Computed values

Ag₂O₄SiZn (Pc) (+1.5% biaxial strain in the (001) plane) was studied in PBEsol, where its strain-induced change in total energy equals 1.898 meV per atom and its mean biaxial stress (tension positive) equals 1.593 GPa.
Li4AgAu3Se4 (C2/m) (on the lattice of Li4AgAu3S4) was studied in r²SCAN, where its calculated Eg (direct) equals 1.515 eV.
Ca₂In₄OS₇ (R3m) was studied in SevenNet-0+D3(BJ) (machine-learned potential), where its formation enthalpy equals -1.16 eV atom⁻¹.
Within PBEsol, NaZnAs (P-6m2) is found to have a volume of 22.4 Å3/atom.